First-principles data

r²SCAN run on tetragonal Ga₂PBi in I4̄2d, neutral missing Bi atom, calculated in a cell of 32 atoms finished: average outward movement of the atoms coordinating the defect site = -0.127 Å, maximum atomic displacement in the host lattice = 0.690 Å
r²SCAN run on rhombohedral Na₂CdSnCl₆ in R3, neutral missing Na atom (site 2 of 2), calculated in a cell of 40 atoms finished: average outward movement of the atoms coordinating the defect site = 0.109 Å, maximum atomic displacement in the host lattice = 0.200 Å
r²SCAN run on Ru4Zn2GaGe in P4/mmm, neutral Ge-on-Ru antisite, 32-atom cell finished: average outward movement of the atoms coordinating the defect site = 0.101 Å, maximum atomic displacement in the host lattice = 0.182 Å
PBEsol run on monoclinic TeSe₅ in C2, neutral missing Te atom, calculated in a cell of 36 atoms finished: average outward movement of the atoms coordinating the defect site = -0.177 Å, maximum atomic displacement in the host lattice = 0.188 Å
r²SCAN run on tetragonal Na₂MnSnSe₄ in P4̄, neutral missing Na atom (site 1 of 2), calculated in a cell of 32 atoms finished: average outward movement of the atoms coordinating the defect site = -0.221 Å, maximum atomic displacement in the host lattice = 0.562 Å
r²SCAN run on Sn2GeSi2 in P1, neutral Sn-on-Ge antisite (next to 2 Si and 2 Sn), 30-atom cell finished: average outward movement of the atoms coordinating the defect site = 0.132 Å, maximum atomic displacement in the host lattice = 0.150 Å
r²SCAN run on trigonal AuCu₅Sn₃Bi₃ in P3m1, neutral antisite Au on the Cu sublattice (site 1 of 5), calculated in a cell of 36 atoms finished: average outward movement of the atoms coordinating the defect site = 0.094 Å, maximum atomic displacement in the host lattice = 0.132 Å
r²SCAN run on orthorhombic Sc₂RhGa₈ in Cmmm, neutral missing Ga atom (site 3 of 3), calculated in a cell of 33 atoms finished: average outward movement of the atoms coordinating the defect site = -0.041 Å, maximum atomic displacement in the host lattice = 0.169 Å